According to rev-vdW-DF2, MnP-type RhSi(011), Si-terminated, with one top-plane Si replaced by Nb (axis convention b < a < c) has a Δz of Nb from the topmost clean-surface atoms (positive outward) of 0.50 angstrom, an off-center displacement of Nb of 0.51 angstrom, a shortest Nb–Rh distance of 2.51 angstrom, a shortest Nb–Si distance of 2.78 angstrom, a net Bader charge of Nb of 1.07 e and a max. host atom displacement of 0.13 angstrom.

According to rev-vdW-DF2, a single Nb-for-Co substitution 0.2 Å under the mixed Al–Co termination of CoAl(110) has a Δz of Nb from the topmost clean-surface atoms (positive outward) of 0.17 angstrom, an off-center displacement of Nb of 0.37 angstrom, a shortest Nb–Al distance of 2.63 angstrom, a shortest Nb–Co distance of 2.71 angstrom, a net Bader charge of Nb of -0.07 e and a max. host atom displacement of 0.22 angstrom.